Calculated properties

We ran RS-DDH on a neutral Cu-site vacancy in monoclinic KMgCuS2 in P2/c (simulation box of 40 atoms) and found that its theoretical energy separation between the highest filled and lowest empty states is 2.391 eV, its net spin magnetization integrated over the cell is 1 μ_B and its largest local spin magnetic moment μ_spin is 0.289 μ_B.
We ran DFT-PBEsol on a S atom occupying a P lattice site in monoclinic CdGePAs in Cc (1 of 8 replaced) and found that its theoretical energy separation between the highest filled and lowest empty states is 0.000 eV.
When Ag substituting for Cd (site 3 of 4) in MgCd4ZnTe6 in P3m1 (1 in 12) is calculated with DFT-PBEsol, the theoretical energy separation between the highest filled and lowest empty states is 0.000 eV.
When a neutral S antisite on the W site in trigonal WSnS4 in P-3m1 (simulation box of 48 atoms) is calculated with rev-vdW-DF2 (remark: doubtful: the moment doesn't fit the electron count, so bands are partly filled on this k-mesh), the theoretical energy separation between the highest filled and lowest empty states is 0.000 eV.
We ran DFT-PBEsol on Si3Ge2Sn in Pmm2 and found that its theoretical energy separation between the highest filled and lowest empty states is 0.000 eV.
When a Bi atom occupying a Nb lattice site (site 2 of 4) in trigonal Ta3Nb4N7 in P3m1 (Bi doping level: 25%) is calculated with hybrid DFT (HSE06), the theoretical energy separation between the highest filled and lowest empty states is 0.000 eV.
When α-CuP2O4H4 is calculated with HSE06+D3(BJ), the theoretical energy separation between the highest filled and lowest empty states is 4.223 eV and the largest local spin magnetic moment μ_spin is 0.796 μ_B.
When an As atom occupying a Sn lattice site (2-fold site) in orthorhombic CaSn2O4 in Imma (As doping level: 25%) is calculated with DFT (LDA), the theoretical energy separation between the highest filled and lowest empty states is 0.206 eV.
We ran rVV10 on a Sb atom occupying a Te lattice site (5-fold site) in β-TeI in C2/m (1 of 12 replaced) and found that its theoretical energy separation between the highest filled and lowest empty states is 0.043 eV.
We ran DFT (LDA) on a Sb atom occupying a Cd lattice site in rock-salt CdS in Fm-3m (Sb doping level: 25%) and found that its theoretical energy separation between the highest filled and lowest empty states is 0.000 eV.
When a neutral Sb-on-In antisite (site 1 of 3) in In3Ga4AlSb8 in Cm (48-atom cell) is calculated with LAK (remark: doubtful: the moment doesn't fit the electron count, so bands are partly filled on this k-mesh), the theoretical energy separation between the highest filled and lowest empty states is 0.000 eV.
When an Au atom occupying a Co lattice site in cubic Mn2CoAl in F-43m (1 of 8 replaced) is calculated with r2SCAN0, the theoretical energy separation between the highest filled and lowest empty states is 0.000 eV, the net spin magnetization integrated over the cell is 66 μ_B and the largest local spin magnetic moment μ_spin is 3.895 μ_B.
We ran DFT-PBEsol on a Zr atom occupying a Cd lattice site in stannite Cu2CdSnTe4 (1 of 4 replaced) and found that its theoretical energy separation between the highest filled and lowest empty states is 0.000 eV.
We ran hybrid DFT (HSE06) on monoclinic SnGe3 in C2/m and found that its theoretical energy separation between the highest filled and lowest empty states is 0.172 eV.
We ran DFT-PBEsol on Cr substituting for S in orthorhombic InS in Pnnm (1 in 16) and found that its theoretical energy separation between the highest filled and lowest empty states is 0.000 eV.
When Ga3NP2 in R3 is calculated with DFT (LDA), the theoretical energy separation between the highest filled and lowest empty states is 0.000 eV.